When tetragonal (P42/nmc) HfO₂ co-doped with 6.25 at.% La and 6.25 at.% Nb (cation basis) (unstressed, disorder represented by a single Hf₂₈La₂Nb₂O₆₄ quasirandom cell) is calculated with HSE06 on r²SCAN+rVV10 geometries (remark: not checked against measurements; the tetragonal cell is distorted, and is tetragonal only on average), the calculated band gap Eg (counting any defect levels) is 4.8 eV. When the gas-phase reaction SiCl3OCH(CH2N(CH3)2)(CH3) → CH3N(CH3)CH2CHCH2 + SiCl3OH is calculated with transition-state theory on ωB97M-V//PBE0-D3(BJ) with Lindemann falloff (remark: this method missed its lab check on main-group rates), the log₁₀ of the unimolecular rate constant k_uni (s⁻¹) at 300 °C in 100 Pa of N₂ is -7.6. When a stack of Si3N4 on GaN(1-100) (at interface 2) is calculated with DFT-HSE06 (remark: one small model of the interface; this method missed its lab check), the ΔEV = EV(GaN) − EV(a-Si₃N₄) is -1.02 eV and the electron barrier height from the GaN CBM to the amorphous Si₃N₄ CBM is 2.25 eV. When the fluorine–manganese neutral-atom pair in isolation (state: lowest found, energy reference: free atoms) is calculated with scalar-relativistic LDA (remark: not checked against measurements), the interaction potential at an internuclear distance of 1.5 Å is -4.538 eV. We ran rev-vdW-DF2 on r²SCAN+rVV10 geometries on the reaction Si-C + HF → Si-F + H-C of one molecule with one Si-C bond in organosilicate glass (SiCOH) with CH2 as a quarter of its bridges (modelled as Si32C16O48H32) (at one 1.86 Å bond picked as typical, with the attacked Si bonded to 2 O and 2 C, and the leaving C to 2 H and 2 Si at angles of 107°, 110° and 115° to the bond) (remark: barely checked against measurements; the glass is a bond-switching model; probably about 0.2 eV too low, to judge by coupled cluster on molecules) and found that its energy of the activated complex relative to the free gas and the bare glass is 1.55 eV and its reaction barrier measured from the molecule's most stable state beside the bond is 2.01 eV. We ran r²SCAN+rVV10 on Ga-doped m-Hf₀.₅Zr₀.₅O₂ (P21/c), 12.5 cat% Ga, with 3.12% compensating O vacancies (unstressed, disorder represented by a single Hf₁₄Zr₁₄Ga₄O₆₂ quasirandom cell) (remark: not checked against measurements) and found that its pseudocubic lattice parameter, shortest axis is 5.098 Å, its pseudocubic lattice parameter bpc, with apc ≤ bpc ≤ cpc is 5.149 Å and its longest pseudocubic axis is 5.288 Å. When a Ga atom (bonded to 4 O; 2.97 Å from the defect) at interstitial H (charge -1; as H on metal; nearest metals Ga at 1.5 Å, Zn at 2.7 Å, Ga at 2.8 Å, Ga at 3.0 Å and In at 3.0 Å) in a-InGaZnO₄ (low density, 5.24 g/cc) is calculated with DFT-r2SCAN (remark: not checked against measurements; a learned potential made the glass; usually not the lowest form at this charge; without the cell's charged background, about 0.2 eV higher per unit of positive charge; with the core hole its sign may differ), the initial-state chemical shift of the Ga 1s binding energy from its mean in the defect-free film is 0.01 eV and the ΔEB(Ga 1s, initial state) with respect to the same site in the defect-free cell is 0.00 eV. When Cl migration by the interstitial mechanism in wurtzite GaN [P63mc] (path: the lowest for long-range travel within one plane, charge -1) is calculated with DFT-r2SCAN (remark: a rival form or path lies close; not checked against measurements), the minimum eigenvalue of ΔPij = Pij(saddle) − ⟨Pij(ground state)⟩, averaged over orientations, P being the elastic dipole tensor (positive for expansion) is 1.8 eV, the middle principal value of the elastic dipole difference between the transition state and the orientational average of the ground state, positive for expansion is 6.5 eV and the maximum eigenvalue of the elastic dipole difference P_saddle − ⟨Pgs⟩, with ⟨ ⟩ the average over orientations (positive = expansive) is 9.9 eV. We ran PBE0-D3(BJ)//ωB97X-D3(BJ) on the gas-phase ion-pair formation e⁻ + RhCp(CO) → RhCp⁻ + CO⁺ + e⁻ (remark: not checked against measurements; a ground state's spin is unsure) and found that its thermodynamic threshold energy at 0 K is 15.37 eV. When an interstitial Ti atom (Tiᵢ) in wurtzite aluminum nitride is calculated with r²SCAN with HSE06 band edges (remark: a lower state may be missing), the maximum stable charge state, q_max is 4 e and the lowest stable defect charge state is 0.00 e. When substitutional N at the O site in a-InGaZnO with In:Ga:Zn = 3:1:1 (O site with Zn–O = 1.91 Å and In–O = 2.02, 2.03 Å before defect formation) is calculated with DFT-r2SCAN (remark: a learned potential made the glass; not checked against measurements, and a related check on crystals missed; one site in one model), the trap level Et − Ev (+1/-1) is 0.91 eV. When the gas-phase dissociative ionization e⁻ + Ga(allyl)Me → Ga(allyl) + CH3⁺ + 2 e⁻ is calculated with B2GP-PLYP-D3(BJ)//ωB97X-D3(BJ) (remark: not checked against measurements), the thermodynamic threshold energy at 0 K is 10.92 eV. When polar orthorhombic (Pca21) ZrO2 with Be on 3.12% of the cation sites and compensating vacancies on 1.56% of the O sites (stress-free, one quasi-random Zr31BeO63 cell) is calculated with r²SCAN+rVV10 (remark: not checked against measurements; uncertain, as one strain is very soft), the K_VRH is 196 GPa and the VRH shear modulus is 99 GPa. When the reaction Si-CH3 + H2 → Si-H + CH4 of one molecule with one Si-CH3 bond in amorphous SiC:H with a hydrogen content of 42 at.% (simulation cell Si₄₀C₄₄H₆₀) (single typical site, bond length 1.86 Å, first shell of target Si: 4 C, of leaving C: 3 H and 1 Si, angles to the bond at C: 107°, 113°, 114°) is calculated with PBE0-D3(BJ) on r²SCAN+rVV10 geometries (remark: barely checked against measurements; the glass is a bond-switching model; other bonds change too; probably about 0.2 eV too low, to judge by coupled cluster on molecules), the energy of the activated complex relative to the free gas and the bare glass is 2.87 eV and the reaction barrier measured from the molecule's most stable state beside the bond is 2.95 eV. When a Ta-on-Hf substitution (TaHf) in monoclinic hafnia (under the most favourable growth conditions for the dopant, Δμ_Ta = -0.09 eV and Δμ_Hf = -2.83 eV relative to the elemental phases) is calculated with r²SCAN with HSE06 band edges (remark: not converged with the cell's size; not checked against measurements), the charge-state -2 formation energy (EF at the VB maximum) is 11.32 eV. When the wet-etch step in which HCl in water breaks the Ge-O bond of the GeO₂ cluster model GeCl₂(OH)-OGeH₃ (microsolvated by 3 additional H2O, c(preassociated etchant) = 1 mol/L, associative path) is calculated with PBE0-D3(BJ)/SMD//B3LYP-D4 (remark: this method missed its lab check; in ωB97M-V/SMD it lies below a neighboring minimum, so is no barrier from that side), the ΔG(separated reactants → TS2) at 25 °C (H transfer) is 27.0 kJ/mol.